## Y2AgCd in P4/mmm, +3.6% biaxial strain in the (001) plane
r²SCAN results
volume: 25.8 Å³ per atom

## trigonal Al2InN2As in P3m1, no. 156
HSE06 results
computed VBM–CBM gap: 0.00 eV

## trigonal SnBeNa2P2 in P3m1, no. 156
SevenNet-l3i5 (machine-learned potential) results
second-order elastic constant C44: 8.99 GPa
Poisson's ratio (Voigt–Reuss–Hill average): 0.299

## rhombohedral AlRh3Ce2 in R-3m, no. 166
GGA-PBEsol results
incompressibility: 148 GPa